- α-cristobalite SiO2(101) with 4.9 single silanols per nm², surface O atom (bonded to Si, and to Si of the adsorbate; 0.3 Å below the adsorbate-free surface's top heavy atom) beside the adsorbed product of the step O-H* + SiMe3Cl → O-SiMe3* + HCl, coverage 0.61 per nm²: PBEsol ΔSCF on r²SCAN+rVV10 geometries (remark: its lab check passed, but had no case like this; the product may have lower forms) O 1s core ionization energy (relative to the vacuum level of the surface with no adsorbate, calibrated using one experimental peak) 537.40 eV, XPS chemical shift of O 1s from the substrate component -0.54 eV
- amorphous HfO2 surface at a coverage of 6.7 OH per nm², O atom (in ClMoO2; bonded to Mo, and to Hf of the surface) of the adsorbed product of the step O-H* + MoO2Cl2 → O-MoO2Cl* + HCl, θ = 0.84 nm⁻²: HSE06 ΔSCF on r²SCAN+rVV10 geometries (remark: its lab check passed, but had no case like this; one small patch, and a learned potential made the glass; the product may have lower forms) O 1s core ionization energy (relative to the vacuum level of the surface with no adsorbate, calibrated using one experimental peak) 535.02 eV, XPS chemical shift of O 1s from the substrate component 0.67 eV
- amorphous Al2O3 with 7.2 OH per nm², surface O atom (bonded to H and 2 Al; donating an H bond to O; 2.5 Å below the adsorbate-free surface's top heavy atom) beside intact adsorbed SiCl2, coverage 0.90 per nm²: PBEsol ΔSCF on r²SCAN+rVV10 geometries (remark: its lab check passed, but had no case like this; one small patch, and a learned potential made the glass; the surface is metastable, as it has a lower form; at best metastable, as a reacted form is lower; a bond of the surface opens) O 1s core ionization energy (relative to the vacuum level of the surface with no adsorbate, calibrated using one experimental peak) 537.97 eV, XPS chemical shift of O 1s from the substrate component 1.92 eV